When tetragonal Ta5Mo3 (P4/mmm, no. 123) is calculated with r2SCAN, the resistivity ρ at 300 K is 11.7 μΩ·cm.

When B2 WMo (Pm-3m) is calculated with r2SCAN, the resistivity ρ at 300 K is 6.3 μΩ·cm.

We ran r2SCAN on rhombohedral CaYSe2 (R-3m, no. 166) and found that its resistivity ρ at 300 K is 28.3 μΩ·cm.

We ran PBEsol on ZrVB4 (P6/mmm) (1 + 1 superlattice) (remark: doubtful: two programs disagree under PBEsol) and found that its resistivity ρ at 300 K is 8.3 μΩ·cm.

When BaPt2Cu4 (I4/mmm) is calculated with PBEsol, the resistivity ρ at 300 K is 22.4 μΩ·cm.

When rhombohedral YZrN2 (R-3m, no. 166) is calculated with r2SCAN, the resistivity ρ at 300 K is 13.9 μΩ·cm.

When hexagonal Zr5C2N3 (P-6m2, no. 187) (on the lattice of Nb5C2N3) is calculated with PBEsol, the resistivity ρ at 300 K is 38.2 μΩ·cm.

We ran r2SCAN on hexagonal Cu3Zn (P-6m2, no. 187) and found that its resistivity ρ at 300 K is 3.7 μΩ·cm.

When alpha-ThSi2-type lanthanum disilicide (I41/amd, no. 141) is calculated with r2SCAN, the resistivity ρ at 300 K is 21.0 μΩ·cm. Experimentally, LaSi2 (I41/amd) has a resistivity of 236 μΩ cm (293 K).

We ran PBEsol on MoIr (P-6m2) and found that its resistivity ρ at 300 K is 9.7 μΩ·cm.

When cubic ZrAg2In (F-43m, no. 216) is calculated with PBEsol, the resistivity ρ at 300 K is 30.0 μΩ·cm.

We ran PBEsol on tetragonal VTa2W3 (P4/mmm, no. 123) and found that its resistivity ρ at 300 K is 7.3 μΩ·cm.

When orthorhombic Zr3B4 (Immm, no. 71) (on the lattice of Ti3B4) is calculated with PBEsol, the resistivity ρ at 300 K is 11.0 μΩ·cm.

When Ti2PtNiCu2Al2 (P-4m2) is calculated with PBEsol, the resistivity ρ at 300 K is 64.7 μΩ·cm.

We ran PBEsol on Nb2AlN (P63/mmc) and found that its resistivity ρ at 300 K is 35.1 μΩ·cm.

We ran PBEsol on tetragonal VCu2Zn (P4/mmm, no. 123) and found that its resistivity ρ at 300 K is 15.4 μΩ·cm.